formula, symmetry, system, method, remark, result
PuCeAs₂, P4/mmm, -, r2SCAN+rVV10, -, average Bader volume of Ce 21.3 Å3; average Bader volume of Pu 22.5 Å3; average Bader volume of As 31.9 Å3
KFeIO6, P312, -, DFT-r2SCAN, -, net magnetization 0.22 μB per atom
AuRb₂F, Pnma, 197Au Mössbauer spectrum, r2SCAN+rVV10, -, Au quadrupole splitting -0.26 mm/s; zz component of the Au electric-field-gradient tensor in its principal axis system -2.46 ×10²¹ V/m²; EFG asymmetry (Au) 0.21
LiH₂PO₃, Pna2₁, 300 K, DFT-r2SCAN, -, phononic part of the thermal conductivity 3.2 W/m·K; κL (isotopically pure) 3.2 W/m·K; lattice thermal conductivity at a grain size of 100 nm 2.6 W/m·K; thermal diffusivity due to phonons 1.5 mm²/s; heat-capacity-weighted mean anharmonic linewidth relative to frequency (%) 2.1
AlInZnO₄, Cmcm, "Gd-on-In substitution, in the growth environment that most promotes this defect", r2SCAN with HSE06 band edges, -, formation energy with the Fermi level at midgap 0.45 eV
K2Tl2Se2S, C2/m, -, r2SCAN shifted to the HSE06 gap+SOC, -, refractive index at 589 nm 2.02
monolayer BiOBr supported on Cd (0001), -, -, r2SCAN+rVV10 with HSE06 band edges, "this method failed a lab check: a barrier's change between two contacts, against spectra", φBn -0.52 eV
"interface of In₀.₂₅Al₀.₆₈₇₅Ga₀.₀₆₂₅N with Al₀.₁₂₅Ga₀.₈₇₅N, coherently strained to (0001)-oriented GaN", -, -, HSE06+SOC, the electron barrier from the first layer into the second missed its lab check, conduction band offset (second layer relative to the first layer) 0.189 eV
AuK₃S₁₃, P2/c, 197Au Mössbauer spectrum, r2SCAN+rVV10, -, Au quadrupole splitting 2.03 mm/s; zz component of the Au electric-field-gradient tensor in its principal axis system 19.1 ×10²¹ V/m²; EFG asymmetry (Au) 0.07
Te₂SO₇, Pmn2₁, "Ta-on-Te substitution, in the growth environment that most promotes this defect", r2SCAN+rVV10 with HSE06 band edges, "further charges may be stable; The perfect crystal gains by a distortion that a defect or a carrier set off in another calculation, so it is probably unstable at 0 K, and these numbers are for the undistorted form", formation energy with the Fermi level at midgap 0.33 eV
α-YSF, -, N-on-S substitution, DD-RSH-CAM, -, (2+/+) thermodynamic transition level above the valence band edge 1.08 eV; (2+/+) thermodynamic transition level below the conduction band edge 1.69 eV; (+/-) thermodynamic transition level above the valence band edge 1.30 eV; (+/-) thermodynamic transition level below the conduction band edge 1.47 eV
Sn₄AuCu₂, R-3m, -, DFT-r2SCAN, -, zz component of the Au electric-field-gradient tensor in its principal axis system -11.2 ×10²¹ V/m²; EFG asymmetry (Au) 0.00
"interface of Al₀.₈₁₂₅Ga₀.₁₈₇₅N with In₀.₁₂₅Al₀.₃₇₅Ga₀.₅N, coherently strained to (0001)-oriented GaN", -, -, HSE06+SOC, this method failed a lab check: barrier for holes, valence band offset (first layer relative to the second layer) -0.272 eV
Mg₀.₈₇₇Sn₀.₁₂₃O, Fm-3m, random alloy, DFT-HSE06, "The cell didn't keep the structure that is given, since its atoms moved up to 1.1 Å from their sites and it was strained by 7%, so its values are those of a distorted form", theoretical E_gap 2.35 eV
SnZnCu₂SeS₃, P1, -, GW (G₀W₀@r2SCAN), -, theoretical minimum vertical gap between the valence and conduction bands 1.02 eV; theoretical Eg (with SOC) 1.02 eV; theoretical direct band gap with SOC 1.02 eV
Zn₅Au₂Mg, Immm, -, DFT-r2SCAN, -, zz component of the Au electric-field-gradient tensor in its principal axis system 10.0 ×10²¹ V/m²; EFG asymmetry (Au) 0.37
Ca₃SrO₄, Pm-3m, "Fe-on-Ca substitution, in the growth environment that most promotes this defect", r2SCAN with HSE06 band edges, -, energy of formation for net charge +4 with the electron chemical potential at the VBM -1.48 eV; energy of formation for net charge +3 with the electron chemical potential at the VBM -2.03 eV; energy of formation for net charge +2 with the electron chemical potential at the VBM -2.00 eV; energy of formation for net charge +1 with the electron chemical potential at the VBM -1.07 eV
Hg₂BiKF₈, Pmmm, -, DFT-r2SCAN, -, zz component of the Hg electric-field-gradient tensor in its principal axis system 4.76 ×10²¹ V/m²; EFG asymmetry (Hg) 0.97; Hg NQCC (absolute value) 44.6 MHz; highest-frequency Hg NQR line 25.5 MHz
Bi₄PtPdBa₂, Amm2, -, r2SCAN+rVV10, -, zz component of the Pt electric-field-gradient tensor in its principal axis system -3.32 ×10²¹ V/m²; EFG asymmetry (Pt) 0.11
AlLiB₁₄, Imma, 600 K, DFT-r2SCAN, -, frequency at 50% cumulative lattice thermal conductivity 394 cm-1
Pt₂Ni₈Fe, C2/m, -, r2SCAN+SOC, -, Fe orbital moment for magnetization along [0.30 0 1] 0.048 μ_B; Pt orbital moment for magnetization along [0.30 0 1] 0.086 μ_B; Fe orbital moment for magnetization along [−0.88 0 1] 0.053 μ_B; Pt orbital moment for magnetization along [−0.88 0 1] 0.095 μ_B
Zn₂Au₄Ba, I4/mmm, -, DFT-r2SCAN, -, Au NQCC (absolute value) 207 MHz; highest-frequency Au NQR line 106 MHz
Al₄Ir₃Mn, Pmmm, -, DFT-r2SCAN, -, lowest volume plasmon energy Ep 21.40 eV; spectral width of the indefinite-permittivity range 0.00 eV
Sb2S3, R-3m, -, HSE06+SOC, -, undoped Seebeck coefficient at 300 K in the density-of-states scattering model -906 μV/K
CuIrCoGe, F-43m, -, DFT-r2SCAN, -, maximum magnon velocity 110 km s⁻¹
Sc5Co2PtIn2, P4/mbm, -, DFT-r2SCAN, -, Curie temperature 117 K; bandwidth of spin-wave excitations 334 meV
Rb2MgHgI6, P1, -, r2SCAN+rVV10, -, Hg NQCC (absolute value) 238 MHz; highest-frequency Hg NQR line 129 MHz
TaCu₃Se₃S, R3m, -, DFT-r2SCAN, -, m* (hole polaron) 0.86 mₑ
IrCs₄H₆, R-3c, 193Ir Mössbauer spectrum, r2SCAN+rVV10, -, Ir quadrupole splitting -0.02 mm/s
Pt₈RhV₂, C2/m, -, DFT-r2SCAN, -, EFG asymmetry (V) 0.33
IrCrO₄, Cmmm, -, r2SCAN+U, -, zz component of the Ir electric-field-gradient tensor in its principal axis system -20.0 ×10²¹ V/m²; EFG asymmetry (Ir) 0.04
Cd₅TeSe₄, P3m1, -, r2SCAN+SOC, "The undoped crystal's own electrons and holes change the coefficient by 10 μV/K or more up to 10¹⁹ per cm³ at 600 K and up to 10¹⁹ at 900 K, and the second set's often at heavier doping and lower temperature too. Those values, of which some even have their sign reversed, hang on the gap, and on giving electrons and holes the same relaxation time. r2SCAN usually makes a gap too narrow. HSE06 gives these bands a gap of 0.58 eV", c-axis electrical conductivity per relaxation time σ/τ of the undoped material at 300 K 0.0078 ×10¹⁸ per Ω m s; c-axis electrical conductivity per relaxation time σ/τ of the undoped material at 600 K 0.15 ×10¹⁸ per Ω m s; c-axis electrical conductivity per relaxation time σ/τ of the undoped material at 900 K 0.43 ×10¹⁸ per Ω m s